[HSE06 on r²SCAN+rVV10 geometries] ZnO in the layered hexagonal phase, with the layers constrained to be flat, film constrained in plane to the (0001) net of the wurtzite phase, equibiaxial strain +1% (remark: not checked against measurements): total energy difference with respect to the wurtzite-phase film = 235.6 meV per formula unit